Calculated properties

r²SCAN + a Boltzmann size-effect model run on orthorhombic LiIr3 (Imm2, no. 44), (100) top surface, current along [001], single crystal with fully diffuse surfaces (remark: not checked against measurements; its bulk resistivity comes from a calculation that missed its lab check) finished: square-wire resistivity at 295 K (5 nm wide) = 33.1 μΩ cm, square-wire resistivity at 295 K (10 nm wide) = 24.8 μΩ cm, square-wire resistivity at 295 K (20 nm wide) = 20.8 μΩ cm
r²SCAN + a Boltzmann size-effect model run on orthorhombic LuAlSi (Cmcm, no. 63), (110) top surface, current along [1-10], single crystal with fully diffuse surfaces (remark: not checked against measurements; its bulk resistivity comes from a calculation that missed its lab check) finished: square-wire resistivity at 295 K (5 nm wide) = 85.4 μΩ cm, square-wire resistivity at 295 K (10 nm wide) = 54.1 μΩ cm, square-wire resistivity at 295 K (20 nm wide) = 38.4 μΩ cm
r²SCAN + a Boltzmann size-effect model run on orthorhombic Ta3B4 (Immm, no. 71), (111) top surface, current along [1-10], single crystal with fully diffuse surfaces (remark: not checked against measurements; its bulk resistivity comes from a calculation that missed its lab check) finished: square-wire resistivity at 295 K (5 nm wide) = 24.2 μΩ cm, square-wire resistivity at 295 K (10 nm wide) = 16.6 μΩ cm, square-wire resistivity at 295 K (20 nm wide) = 12.6 μΩ cm
r²SCAN + a Boltzmann size-effect model run on orthorhombic CaAu2 (Imma, no. 74), averaged over orientations, single crystal with fully diffuse surfaces (remark: not checked against measurements; its bulk resistivity comes from a calculation that missed its lab check) finished: square-wire resistivity at 295 K (5 nm wide) = 47.2 μΩ cm, square-wire resistivity at 295 K (10 nm wide) = 30.0 μΩ cm, square-wire resistivity at 295 K (20 nm wide) = 21.3 μΩ cm, square-wire resistivity at 295 K (50 nm wide) = 16.2 μΩ cm